Computed values

According to PBEsol+U, monoclinic zirconium orthogermanate (P2/c) (remark: doubtful) has a hole effective mass m_h* harmonically averaged over directions of 2.422 m0.